Simulation summary

At the GGA-PBEsol level, La2PtAuAl6(010) surface (space group Cm, #8) (4.3 Å film) (remark: doubtful) shows an average DOS within approximately ±0.2 eV of the Fermi level of 0.863 states/eV per atom.
According to Stillinger-Weber (force field), Cd2ZnS3(100) surface (space group C2, #5) (6.0 Å film) has a specific surface energy of 1.00 J/m2.
According to PET-OMat-S (machine-learned potential), Sb(Ge) (site 2 of 2) in Pt2Ge (space group P31m, #157) (1 in 9) has a substitution energy E_sub of 0.71 eV.
At the GGA-PBEsol level, MgCdZnO3(010) surface (space group Cm, #8) (5.0 Å film) shows a conduction band minimum below the vacuum level of 4.05 eV.